First-principles data

We ran GGA-PBE on a (10-10) film of TaNbC2 (about 8 Å thick, with Si for the outermost C) and found that its work function φ is 4.95 eV.
When the (010) facet of GeNi2Si in #26 (11.3 Å film) is calculated with GGA-PBEsol, the work function φ is 4.45 eV.
When the (11-20) facet of CuFeOSe in #156 (7.0 Å film) is calculated with r²SCAN (remark: not the ground state), the work function φ is 5.38 eV.
Measurements on CdS (P63mc) find a work function of 5.01 eV. We ran GGA-PBE on the (110) facet of NaCl-type CdS (13.3 Å film) and found that its work function φ is 4.95 eV.
In the lab, Sn (phase not stated) shows a work function of 4.42 eV (polycrystal, not well substantiated, contact potential difference). We ran GGA-PBEsol on the (111) facet of Sn in #225 (13.7 Å film) and found that its work function φ is 3.91 eV.
We ran LDA on a sheet of TaW3S8 in Cm (1 layer) and found that its work function φ is 5.90 eV.
We ran GGA-PBEsol on the (100) facet of LiSbTe2 in #113 (3.7 Å film) and found that its work function φ is 4.96 eV.
We ran r²SCAN on the (100) facet of Ge2Si2TaTi in #5 (8.5 Å film) and found that its work function φ is 4.31 eV.